Relaxed structures from a DFT study of NO adsorbed on bare In0.5Ga0.5As(110)

They can include metastable forms and reference structures, such as a clean host or a free molecule. Learned potentials proposed many of the starting structures, and made any amorphous part.

A slab (As30Ga15In15NO, net moment 1 μB), relaxed in r2SCAN+rVV10 with the first 24 atoms held:
62
Lattice="10.1604 0 0 -0.0606 14.3474 0 0 0 26" pbc="T T F"
As 9.29 2.441 5
As 2.495 7.223 5.001
As 5.863 12.005 5.002
As 2.868 0.101 5.187
As 6.235 4.884 5.186
As 9.6 9.665 5.185
In 0.324 0.246 5.726
In 3.692 5.027 5.726
In 7.057 9.808 5.729
Ga 7.025 2.679 5.833
Ga 0.23 7.46 5.834
Ga 3.598 12.243 5.835
As 5.894 1.146 7.337
In 0.028 3.471 7.277
As 9.26 5.927 7.338
In 3.393 8.253 7.279
As 2.467 10.711 7.339
In 6.761 13.036 7.279
Ga 3.418 1.101 7.382
Ga 6.785 5.884 7.382
Ga -0.008 10.668 7.379
As 2.648 3.445 7.492
As 6.013 8.226 7.495
As 9.381 13.01 7.493
As 5.924 4.777 9.443
As 9.294 9.551 9.438
As 2.5 14.331 9.437
In 6.849 2.325 9.468
As 9.472 2.266 9.524
Ga 3.44 4.69 9.487
In 0.046 7.089 9.491
As 2.672 7.054 9.537
Ga 6.809 9.468 9.489
As 6.05 11.835 9.537
In 3.424 11.875 9.485
Ga 0.017 14.249 9.488
As 2.534 3.52 11.482
As 5.905 8.297 11.482
As 9.276 13.097 11.492
As 6.085 1.026 11.586
Ga 0.064 3.448 11.573
As 9.427 5.792 11.638
Ga 3.44 8.238 11.591
As 2.646 10.584 11.632
Ga 6.806 13.033 11.587
In 3.462 1.067 11.685
In 6.797 5.829 11.721
In 0.02 10.636 11.693
Ga 0.333 7.379 13.134
Ga 3.705 12.167 13.134
Ga 7.06 2.52 13.247
In 7.041 9.824 13.241
In 0.327 0.268 13.256
In 3.664 5.035 13.258
As 9.482 2.612 13.779
As 2.675 7.386 13.784
As 6.047 12.173 13.78
As 6.127 4.648 13.997
As 9.51 9.435 13.965
As 2.739 14.225 13.967
N 7.055 1.079 14.923
O 6.859 1.312 16.036

A slab (As30Ga15In15NO, net moment 1 μB), relaxed in r2SCAN+rVV10 with the first 24 atoms held:
62
Lattice="10.1604 0 0 -0.0606 14.3474 0 0 0 26" pbc="T T F"
As 9.29 2.441 5
As 2.495 7.223 5.001
As 5.863 12.005 5.002
As 2.868 0.101 5.187
As 6.235 4.884 5.186
As 9.6 9.665 5.185
In 0.324 0.246 5.726
In 3.692 5.027 5.726
In 7.057 9.808 5.729
Ga 7.025 2.679 5.833
Ga 0.23 7.46 5.834
Ga 3.598 12.243 5.835
As 5.894 1.146 7.337
In 0.028 3.471 7.277
As 9.26 5.927 7.338
In 3.393 8.253 7.279
As 2.467 10.711 7.339
In 6.761 13.036 7.279
Ga 3.418 1.101 7.382
Ga 6.785 5.884 7.382
Ga -0.008 10.668 7.379
As 2.648 3.445 7.492
As 6.013 8.226 7.495
As 9.381 13.01 7.493
As 5.924 4.767 9.438
As 9.298 9.554 9.44
As 2.499 14.329 9.431
In 6.843 2.309 9.487
As 9.469 2.275 9.536
Ga 3.439 4.687 9.488
In 0.051 7.094 9.485
As 2.677 7.054 9.535
Ga 6.812 9.473 9.486
As 6.045 11.838 9.535
In 3.42 11.872 9.487
Ga 0.015 14.259 9.478
As 2.53 3.517 11.481
As 5.904 8.306 11.478
As 9.281 13.094 11.458
As 6.068 1.02 11.637
Ga 0.064 3.454 11.598
As 9.438 5.802 11.63
Ga 3.439 8.24 11.59
As 2.649 10.586 11.638
Ga 6.818 13.026 11.584
In 3.435 1.058 11.687
In 6.812 5.849 11.693
In 0.021 10.639 11.699
Ga 7.124 2.606 13.143
Ga 0.334 7.383 13.136
Ga 3.717 12.168 13.139
In 3.666 5.041 13.241
In 7.041 9.824 13.243
In 0.231 0.233 13.302
As 9.465 2.618 13.795
As 2.677 7.386 13.783
As 6.063 12.174 13.782
As 6.136 4.66 13.969
As 9.51 9.438 13.971
As 2.707 14.21 13.961
N 10.062 12.95 15.139
O 9.974 13.15 16.27

A slab (As30Ga15In15NO, net moment 1 μB), relaxed in r2SCAN+rVV10 with the first 24 atoms held:
62
Lattice="10.1604 0 0 -0.0606 14.3474 0 0 0 26" pbc="T T F"
As 9.29 2.441 5
As 2.495 7.223 5.001
As 5.863 12.005 5.002
As 2.868 0.101 5.187
As 6.235 4.884 5.186
As 9.6 9.665 5.185
In 0.324 0.246 5.726
In 3.692 5.027 5.726
In 7.057 9.808 5.729
Ga 7.025 2.679 5.833
Ga 0.23 7.46 5.834
Ga 3.598 12.243 5.835
As 5.894 1.146 7.337
In 0.028 3.471 7.277
As 9.26 5.927 7.338
In 3.393 8.253 7.279
As 2.467 10.711 7.339
In 6.761 13.036 7.279
Ga 3.418 1.101 7.382
Ga 6.785 5.884 7.382
Ga -0.008 10.668 7.379
As 2.648 3.445 7.492
As 6.013 8.226 7.495
As 9.381 13.01 7.493
As 5.928 4.767 9.439
As 9.297 9.549 9.435
As 2.499 14.338 9.443
In 6.84 2.304 9.492
As 9.466 2.275 9.533
Ga 3.444 4.684 9.49
In 0.054 7.091 9.485
As 2.681 7.055 9.539
Ga 6.813 9.468 9.484
As 6.036 11.827 9.521
In 3.413 11.881 9.484
Ga 0.015 14.262 9.481
As 2.531 3.518 11.48
As 5.908 8.299 11.48
Ga 6.819 13.037 11.54
As 9.277 13.098 11.462
As 6.056 1.016 11.638
Ga 0.065 3.452 11.595
As 9.44 5.803 11.63
Ga 3.44 8.237 11.599
As 2.648 10.586 11.633
In 3.421 1.056 11.719
In 6.813 5.832 11.705
In 0.019 10.643 11.683
Ga 0.347 7.377 13.133
Ga 7.136 2.572 13.161
In 3.674 5.029 13.247
In 7.091 9.78 13.244
Ga 3.636 12.201 13.152
In 0.207 0.207 13.349
As 6.023 12.121 13.698
As 9.477 2.618 13.779
As 2.687 7.379 13.789
As 6.138 4.635 13.976
As 9.549 9.443 13.976
As 2.67 14.231 14.002
O 8.635 13.5 15.014
N 7.501 13.829 14.994

A slab (As30Ga15In15NO, net moment 1 μB), relaxed in r2SCAN+rVV10 with the first 24 atoms held:
62
Lattice="10.1604 0 0 -0.0606 14.3474 0 0 0 26" pbc="T T F"
As 9.29 2.441 5
As 2.495 7.223 5.001
As 5.863 12.005 5.002
As 2.868 0.101 5.187
As 6.235 4.884 5.186
As 9.6 9.665 5.185
In 0.324 0.246 5.726
In 3.692 5.027 5.726
In 7.057 9.808 5.729
Ga 7.025 2.679 5.833
Ga 0.23 7.46 5.834
Ga 3.598 12.243 5.835
As 5.894 1.146 7.337
In 0.028 3.471 7.277
As 9.26 5.927 7.338
In 3.393 8.253 7.279
As 2.467 10.711 7.339
In 6.761 13.036 7.279
Ga 3.418 1.101 7.382
Ga 6.785 5.884 7.382
Ga -0.008 10.668 7.379
As 2.648 3.445 7.492
As 6.013 8.226 7.495
As 9.381 13.01 7.493
As 5.927 4.765 9.439
As 9.294 9.553 9.437
As 2.494 14.335 9.432
In 6.84 2.303 9.492
As 9.467 2.272 9.535
Ga 3.442 4.684 9.489
In 0.055 7.095 9.483
As 2.68 7.051 9.535
Ga 6.81 9.473 9.487
As 6.052 11.839 9.538
In 3.431 11.887 9.469
Ga 0.009 14.254 9.489
As 2.536 3.516 11.486
As 5.906 8.312 11.484
As 9.268 13.087 11.484
As 6.062 1.008 11.64
Ga 0.07 3.459 11.589
As 9.441 5.806 11.632
Ga 3.437 8.254 11.581
As 2.651 10.595 11.584
Ga 6.801 13.01 11.608
In 3.434 1.045 11.695
In 6.814 5.854 11.691
In 0.031 10.633 11.69
Ga 7.12 2.601 13.136
Ga 0.34 7.389 13.135
In 3.674 5.051 13.239
Ga 3.684 12.051 13.243
In 0.296 0.263 13.252
In 7.05 9.823 13.256
As 9.464 2.61 13.782
As 2.683 7.4 13.778
As 6.06 12.163 13.803
As 6.142 4.659 13.966
As 9.524 9.441 13.969
As 2.702 14.21 13.978
N 2.656 11.245 14.999
O 3.064 11.162 16.074
